DFT results

Task: estimate the HSE06 result for F₄FeLi (#109).
Answer: enthalpy of formation -2.81 eV/atom

Task: estimate the PBE result for HNSr₂ (#166).
Answer: average volume per atom 20.0 A^3/atom

Task: estimate the r2SCAN result for CdF₆Te (#148).
Answer: enthalpy of formation -2.22 eV/atom

Task: estimate the r2SCAN result for BaMn₂O₆Y (#12).
Answer: largest local moment 2.97 μB, spontaneous magnetization 0.71 T, magnitude of the spin polarisation of the Fermi-level density of states 100 % and energy gain of the FM state over the most stable alternative spin configuration 11 meV per magnetic atom

Q: What does r2SCAN+rVV10 give for KNaSi8 (P3m1)?
A: The magnetic moment is 0.00 μ_B/atom.

Task: estimate the r2SCAN+U result for CaFe₂GeO₆ (#5).
Answer: average volume per atom 11.9 A^3/atom

Task: estimate the PBE result for AsHZr (#194).
Answer: ρ 6.58 g/cm^3, atomization energy per atom 4.63 eV/atom and total DOS at the Fermi energy 0.01 per eV per atom

Q: What does r2SCAN+U give for NaNi3F12 (P-1)?
A: The largest local moment is 1.00 μB and the spontaneous magnetization is 0.06 T.

Q: What does r2SCAN give for Cs₇KPPd (#6)?
A: The average volume per atom is 87.0 A^3/atom.

Task: estimate the PBE result for Fe₂SbSn₃ (#42).
Answer: average volume per atom 19.4 A^3/atom

Q: What does r2SCAN+rVV10 give for CdCs₂O₂ (#60)?
A: The bulk modulus B is 41 GPa.

Task: estimate the r2SCAN result for CaS₂Yb (#123).
Answer: shear modulus 48.6 GPa and elastic modulus 116 GPa